| formula | space group | functional | result |
|---|---|---|---|
| AlGaGeNb | I4̄m2, No. 119 | r²SCAN | ρ_calc 6.86 g/cm³; cohesive energy (E_coh) 4.39 eV per atom; total density of states (TDOS) at EF 0.436 per eV per atom |
| Fe6CoGe | R-3m | r²SCAN | ρ_calc 8.20 g/cm³; energy above the lowest-energy combination of other phases 20 meV atom⁻¹; cohesive energy (E_coh) 4.66 eV per atom; total density of states (TDOS) at EF 0.54 per eV per atom |